Simulation summary

DFT (r2SCAN) predicts that Ru3ZrN4 [C2/m, monoclinic] has a density of states within about 0.2 eV of the Fermi level of 0.479 states/eV per atom. DFT (PBE) predicts that LiNiAl2 [Fm-3m] (at 2 GPa) has a density of states within about 0.2 eV of the Fermi level of 0.247 states/eV per atom and a mean Fermi velocity of 9.361 10⁵ m/s. DFT (r2SCAN) gives Pt3Se4Te2 [C2/m, monoclinic] (under 1.5 GPa) (remark: doubtful) a density of states within about 0.2 eV of the Fermi level of 0.268 states/eV per atom. optB88-vdW gives AgCu2AuSn2 [I4mm, tetragonal] (biaxial ε∥ = +2%, (100) plane) a density of states within about 0.2 eV of the Fermi level of 0.342 states/eV per atom. DFT (PBE) gives TaNbC2 [P-6m2] (on the lattice of TaNbN2) (remark: doubtful) a density of states within about 0.2 eV of the Fermi level of 0.243 states/eV per atom. DFT (PBE) predicts that Ru2CTe [Pmn2_1, orthorhombic] ((001) plane strained biaxially by +1.6%, remaining dimensions unchanged) has a density of states within about 0.2 eV of the Fermi level of 0.624 states/eV per atom, an energy relative to the unstrained cell of 8.882 meV/atom and a mean in-plane stress, positive in tension of 5.412 GPa. DFT (PBE) predicts that Bi2SbTe2S [P-3m1, trigonal] has a density of states within about 0.2 eV of the Fermi level of 0.594 states/eV per atom. DFT (PBEsol) gives BaCuSnTe4 [I-4, tetragonal] a density of states within about 0.2 eV of the Fermi level of 0.597 states/eV per atom. revPBE predicts that TiTaC2 [R3m, rhombohedral] (biaxial ε∥ = +1%, (0001) plane) has a density of states within about 0.2 eV of the Fermi level of 0.355 states/eV per atom and a mean Fermi velocity of 4.803 10⁵ m/s. DFT (r2SCAN) predicts that Zn2C [Pnnm, orthorhombic] has a density of states within about 0.2 eV of the Fermi level of 0.089 states/eV per atom. DFT (PBEsol) gives LuPtSn2 [P4/mmm, tetragonal] a density of states within about 0.2 eV of the Fermi level of 0.464 states/eV per atom and a mean Fermi velocity of 6.966 10⁵ m/s. SCAN predicts that AgBSi [P6_3/mmc, hexagonal] has a density of states within about 0.2 eV of the Fermi level of 0.143 states/eV per atom. DFT (PBEsol) gives HfZrFeAl [F-43m] a density of states within about 0.2 eV of the Fermi level of 1.321 states/eV per atom and a mean Fermi velocity of 1.939 10⁵ m/s. revTPSS predicts that Ta2NbN3 [P-6, hexagonal] (biaxial ε∥ = -1%, (10-10) plane) (remark: doubtful: the average over energy may be far from the value at the Fermi level itself, and can even change the other way) has a density of states within about 0.2 eV of the Fermi level of 0.100 states/eV per atom. DFT (PBEsol) predicts that Pb2FeHgO4 [P4/mmm, tetragonal] has a density of states within about 0.2 eV of the Fermi level of 0.311 states/eV per atom, a spin polarisation near the Fermi level of -73.02 % and a largest spin moment on one atom of 2.317 μB. DFT (PBEsol) predicts that a sheet of Ge2Sb2Te (remark: doubtful) has a density of states within about 0.2 eV of the Fermi level of 0.492 states/eV per atom. PBE+D3 gives ordered Sn0.5Si1.5GeC [Pmm2, orthorhombic] (biaxial ε∥ = -1.2%, (100) plane) a density of states within about 0.2 eV of the Fermi level of 0.227 states/eV per atom. DFT (PBEsol) gives Nb2CN [P4/mmm] (+1% biaxial strain in the (001) plane) a density of states within about 0.2 eV of the Fermi level of 0.434 states/eV per atom, a mean Fermi velocity of 8.035 10⁵ m/s and a mean in-plane stress, positive in tension of 7.160 GPa. BLYP predicts that CuZrH6 [R-3m, rhombohedral] has a density of states within about 0.2 eV of the Fermi level of 0.168 states/eV per atom. DFT (r2SCAN) predicts that AgIn [C2/m, monoclinic] has a density of states within about 0.2 eV of the Fermi level of 0.295 states/eV per atom and a mean Fermi velocity of 12.50 10⁵ m/s. DFT (LDA) gives InGaAs2 [R-3m] a density of states within about 0.2 eV of the Fermi level of 0.554 states/eV per atom and a mean Fermi velocity of 8.009 10⁵ m/s. LDA (VWN) predicts that SrNbO3 [P4/mbm, tetragonal] has a density of states within about 0.2 eV of the Fermi level of 0.245 states/eV per atom. DFT (PBEsol) gives Ge [Ia-3] a density of states within about 0.2 eV of the Fermi level of 0.241 states/eV per atom. DFT (PBE) gives Ta2NbWC4 [P-6m2] (-2% biaxial strain in the (0001) plane) a density of states within about 0.2 eV of the Fermi level of 0.635 states/eV per atom. DFT (PBE) gives AgCuS [P4/nmm, tetragonal] (under 12 GPa) (remark: doubtful) a density of states within about 0.2 eV of the Fermi level of 0.066 states/eV per atom. DFT (PBE) predicts that W2PtNi [Pmmm] has a density of states within about 0.2 eV of the Fermi level of 0.825 states/eV per atom, a mean Fermi velocity of 3.458 10⁵ m/s, a shear modulus (Hill average) of 95.61 GPa, a Young's modulus (Hill average) of 257.0 GPa, a Poisson's ratio (Hill average) of 0.344 and a longitudinal speed of sound in a polycrystal of 4.768 km/s. DFT (LDA) predicts that TiPS3 [R-3, rhombohedral] (biaxial ε∥ = +1%, (0001) plane) has a density of states within about 0.2 eV of the Fermi level of 0.542 states/eV per atom, a spin polarisation near the Fermi level of 9.91 % and a largest spin moment on one atom of 0.359 μB. optB88-vdW predicts that Mg3CuO4 [Pm-3m, cubic] (biaxial ε∥ = -0.5%, (001) plane) has a density of states within about 0.2 eV of the Fermi level of 0.168 states/eV per atom. DFT (PBEsol) gives CaAu2Si2 [I4/mmm, tetragonal] (under 6 GPa) a density of states within about 0.2 eV of the Fermi level of 0.256 states/eV per atom. DFT (PBE) gives Hf2ZrC3 [I4/mmm, tetragonal] a density of states within about 0.2 eV of the Fermi level of 0.136 states/eV per atom. DFT (PBE) predicts that WZr3Si4 [Pm] (on the lattice of WTi3Si4) has a density of states within about 0.2 eV of the Fermi level of 0.464 states/eV per atom. DFT (LDA) gives TiMoSe4 [P-6m2] (-1% uniaxial strain along [0001]) (remark: doubtful) a density of states within about 0.2 eV of the Fermi level of 0.238 states/eV per atom.